DFT results

crystal, case, functional, remark, q_IAO(In) in the ground state [e]
a-Al2O3-coated a-In3GaZn2O8, In atom (bonded to 5 O at 2.06 to 2.31 Å and 1 F at 2.27 Å; bonded to the added F; 6.6 Å into the amorphous In3GaZn2O8 from the other interface) at an O vacancy with added 2 F (charge 0; 6.6 Å into the amorphous In3GaZn2O8 from the interface) in a stack, HSE06, one small model of the interface; includes a wider rearrangement of the stack, 1.19
Al2O3 on the In-terminated InP(001) surface, In atom (bonded to 1 O at 2.16 Å and 2 P at 2.60 to 2.68 Å; 0.0 Å from the defect's centre; 0.4 Å into the InP from the interface) at an In dangling bond (backed by two P and one O) (charge 0; spin moment 1 μB; 0.4 Å into the InP from the interface) in a stack, HSE06, one small model of the interface, 0.51